First-principles data

Crystal, Space group, Case, Theory, Remark, Electronic density of states near the Fermi level (within about 0.4 eV) [states/eV per atom]
tetragonal SrZn2Al6, P4/mmm, -, AM05, doubtful, 0.416
AlB2-type vanadium diboride, P6/mmm, "Hf_V, 1/8 substitution", HSE12s, -, 0.286
tetragonal Ag3Cu4, I4mm, "Zn_Cu (site 2 of 4), 25% Zn substitution", LDA (VWN), -, 0.298
rhombohedral La3PbC, R-3m, "Bi_Pb, 1/7 substitution", r2SCAN+SOC, -, 0.552